{"compound": "α-cristobalite SiO₂(101) with 4.9 single Si-OH groups per nm²", "system": "reaction O-W(NtBu)2(NMe2)* + O3 → O-W(NtBu)2(NMeCH2-OOOH)* (oxidant's insertion; following O-H* + W(NtBu)2(NMe2)2 → O-W(NtBu)2(NMe2)* + HNMe2; the grafted W is bonded to one O of the surface), surface cell area 1.63 nm²", "method": "transition-state theory on rev-vdW-DF2//r²SCAN+rVV10", "remark": "not checked against measurements; a higher saddle may lie on the way; a lower path may exist; one determinant describes ozone poorly", "base-10 logarithm of the per-site rate (s⁻¹, per free site) of barrier crossing from the gas at 1 Torr and 300 °C": 4.3, "base-10 logarithm of the per-site rate (s⁻¹, per free site) of barrier crossing from the gas at 1 Torr and 400 °C": 4.0}